Simulation summary

compound	case	theory	remark	¹⁷⁷Hf HFC principal value A_ii (lowest in magnitude) [MHz]	¹⁷⁷Hf A-tensor eigenvalue of intermediate magnitude [MHz]	¹⁷⁷Hf principal hyperfine coupling constant (largest in magnitude) [MHz]
m-HfO₂	La_Hf–Lu_Hf pair, charge -1, spin 1/2, about C1 symmetry, nucleus: Hf with 7 O at 2.01 to 2.32 Å, 2.07 Å from the atom with the most spin	HSE06	this charge is never the stable one; the isotropic part lacks core polarization	-23.2	-24.7	-27.0